At the rev-vdW-DF2 level, an ordered monolayer of the thiol C12H26S (R-SH → RS* + H*, R = dodecyl, H* on a surface anion) on bare α-Al2O3(0001) (2.56 molecules per nm², 1 per cell) (remark: not checked against measurements) shows an average reaction energy per adsorbate (uncoated surface and gas as reference, negative = favourable) of -2.35 eV and an energy change per unit area on reaction of the gas with the uncoated surface (negative if energy is released) of -6.0 eV/nm².